| compound | symmetry | system | functional | remark | result |
|---|---|---|---|---|---|
| PtAl2 | Fm-3m | I trapped at a vacancy of Al, I next to 4 Pt and 6 Al, including the vacancy's formation, I taken from HI with release of H2, removed Al referred to the pure element | r2SCAN+rVV10 on rescaled r2SCAN geometries | not checked against measurements | solution energy without ZPE correction 2.96 eV; dissolution energy with r2SCAN zero-point correction 2.98 eV |
| amorphous indium gallium zinc oxide with an atomic ratio of In:Ga:Zn = 2:1:2 | - | O atom (bonded to 2 In and 2 Zn; 3.32 Å from the defect) at interstitial H (charge +1; as a hydroxyl; nearest metals Zn at 2.5 Å, In at 2.7 Å, Zn at 2.7 Å, In at 2.8 Å and In at 3.5 Å) | r2SCAN | not checked against measurements; a learned potential made the glass; includes a lasting rearrangement of the glass; without the cell's charged background, about 0.2 eV higher per unit of positive charge; with the core hole its sign may differ | ΔEB(O 1s, initial state) with respect to the pristine-film O average 0.30 eV; initial-state chemical shift of the O 1s XPS binding energy from the same atom's defect-free value 0.06 eV |
| bare hexagonal La2O3(0001) | - | ordered monolayer of the alcohol C8H18O (R-OH → RO* + H*, R = octyl, H* on a surface anion), 2.99 molecules per nm², 2 per cell | rev-vdW-DF2 | this kind of calculation missed its lab check; such tilts were far too large; includes a rearrangement of the surface | tail tilt ⟨θ⟩ from the surface normal 59 ° |
| W2N | I41/amd, tetragonal | substrate-free layer, 0.39 nm thick, parallel to the (001) plane, 6 atomic layers, both faces W-terminated and cut 0.14 Å above the next N layer | PBEsol + non-self-consistent spin-orbit coupling on rescaled r2SCAN geometries | - | density of states at the Fermi level 0.429 states/(eV atom) |